Computed values

crystal, space group, case, theory, remark, principal ¹¹⁵In hyperfine coupling constant of smallest magnitude [MHz], A(¹¹⁵In) principal value (second largest in magnitude) [MHz], principal ¹¹⁵In hyperfine coupling constant of largest magnitude [MHz]
cubic indium phosphide, "F-43m, No. 216", "Vac_P–Si_In, charge +1, spin 1/2, about Cs symmetry, nucleus: In with 4 P at 2.54 to 2.61 Å, 4.03 Å from the atom with the most spin, mean of 2 alike", HSE, the isotropic part lacks core polarization, 150, 152, 194